formula & system & theory & remark & result \\
\hline
aqueous cleavage of the Zn-O bond of Zn(OH)(H2O)2-OZn(OH)(H2O)2 (a cluster model of an oxide of In, Ga, Zn or Sn, such as IGZO or ITO) by HO2⁻ (keeping its O-O bond) & 3 additional explicit water molecules, 1 M etchant, pathway in which the metal first binds the incoming group & r²SCAN-D4/SMD//B3LYP-D4 & this method missed its lab check; the change with temperature is unreliable; the metal has fewer neighbors than in many solids, so may react far more easily than its film; the metal may hold too few waters; ωB97M-V's barriers on metals are below measured ones; forms with a further bridge, which can be much lower, were left out & per-bond log10 TST rate (rate in s⁻¹) for 1 M etchant at T = 80 °C 8.8 \\
GeSe$_{2}$ in the amorphous state & reaction Ge-Se + HF → Ge-F + H-Se of one molecule with one Ge-Se bond, one site chosen for a low-lying TS, d(Ge–Se) = 2.56 Å, ∠Ge–Se–Ge = 111°, 2 Se on the attacked Ge, 2 Ge on the leaving Se & rev-vdW-DF2 on r²SCAN+rVV10 geometries & the same calculation in r2SCAN+rVV10 missed its lab check on reaction energies; a learned potential made the glass & energy of the product minus that of the free molecule plus the empty glass -0.14 eV \\